Computed values

When NiIBr [Pnma] is calculated with PBEsol, the width W of the frontier d bands is 1.13 eV, the strongest hopping in the frontier d bands is 0.160 eV, the dimensions in which the strong hoppings join the ions is 2 and the spread of the frontier d orbitals' levels is 0.01 eV.
We ran PBEsol on α-NaMnO2 [C2/m] and found that its width W of the frontier d bands is 2.10 eV, its strongest hopping in the frontier d bands is 0.285 eV and its spread of the frontier d orbitals' levels is 0.71 eV.